DFT results

Within r2SCAN with HSE06 band edges, antisite copper on the silicon sublattice in wurtz-stannite Cu2CdSiSe4 (remark: further charges may be stable) is found to have an unpaired-electron count n_unp at a net charge of 0 of 1, an unpaired-electron count n_unp at a net charge of -1 of 2 and an unpaired-electron count n_unp at a net charge of -2 of 1.

Within r2SCAN+U, a (100) slab of SrCrP2O7 (space group P2_1/c) (Sr termination above O) is found to have an average surface stress (fxx + fyy)/2 (positive in tension) of -0.6 N/m.

Within r2SCAN with HSE06 band edges, iron incorporated on the zinc sublattice in CuZn2GaS4 (space group I-42m) (in the growth limit that most favours this defect) (remark: further charges may be stable) is found to have an energy of formation for net charge +1 with the electron chemical potential at the VBM of -0.60 eV, an energy of formation for net charge 0 with the electron chemical potential at the VBM of 0.12 eV and an energy of formation for net charge -1 with the electron chemical potential at the VBM of 2.30 eV.

Within hybrid DFT (HSE06), chlorine incorporated on the oxygen sublattice in benitoite-type KMgP3O9 (crystallographic site 12l, atomic coordinates 0.07, 0.41, 0.12) is found to have a charge-state transition level (+/−) referenced to the VBM of 4.15 eV and a charge-state transition level (+/−) under the CBM of 2.87 eV.